formula & symmetry & system & method & remark & result & experiment \\
\hline
CaMn2As2 & P-3m1 & +2% biaxial strain in the (0001) plane & DFT-PBE & - & largest local spin magnetic moment μ_spin 3.720 μB; E(ε) − E(0) 5.292 meV atom⁻¹; direction-averaged in-plane stress σ_ip (positive for tension) 2.162 GPa & - \\
MoS2Se2Ta & P3m1, no. 156 & P = 4.5 GPa & PBE+D3(BJ) & - & N(E) within ~0.2 eV of E_F 0.450 states/eV per atom & - \\
cooperite (PtS) & - & -1.5% (100) biaxial strain & DFT-PBEsol & - & c 5.977 angstrom; ρ 10.46 g/cm^3; average nearest-neighbor distance 2.288 angstrom; distance from platinum to the closest atom in its first coordination shell 2.284 angstrom; longest Pt–X distance (X = first-shell neighbor) 2.299 angstrom; strain component in the direction normal to (100) 1.475 % & unstrained PtS (cooperite, P42/mmc): a = 3.47, c = 6.12 Å, density = 10.254 g/cm³ (X-ray) \\
OP2Si2 & Cmc21, no. 36 & -1% (001) biaxial strain & hybrid DFT (HSE06) & - & calculated minimum direct energy gap 2.422 eV & - \\
ClLiNNb & P-6m2, no. 187 & - & PBE+D3(BJ) & - & a-axis length 3.058 angstrom; c 12.53 angstrom; ρ 4.889 g/cm^3; average nearest-neighbor distance 2.238 angstrom; distance from chlorine to the closest atom in its first coordination shell 2.568 angstrom; longest Cl–X distance (X = first-shell neighbor) 2.568 angstrom & - \\
N5Ta3Zr2 & R-3m, no. 166 & - & MACE-MPA-0 (machine-learned potential) & - & mean atomic volume 11.4 Å3/atom & - \\
α-NaS & P-62m & +2% biaxial strain in the (0001) plane, other dimensions held & DFT (LDA) & - & m_e* 0.37 m_0 & - \\
ordered Sn0.5Si0.5C & P3m1, no. 156 & - & DFT (LDA) & without LO-TO splitting & top zone-centre optical mode 800 cm⁻¹ & - \\
TiPdZn2 & P4/mmm & - & MACE-MPA-0 (machine-learned potential) & - & mean atomic volume 15.1 Å3/atom & - \\
CuSn4 & Ccce, no. 68 & +3% (010) biaxial strain & r²SCAN+D3(BJ) & - & mean atomic volume 23.9 Å3/atom & - \\
TiSnO4 & Cmmm & - & B3PW91 & - & calculated bandgap energy 3.50 eV & - \\
O2Sn & Fd-3m, no. 227 & lattice fixed to that of TiO2 & WC & - & calculated bandgap energy 3.44 eV & unstrained O2Sn (tetragonal, P42/mnm): band gap = 3.54 eV (300 K) \\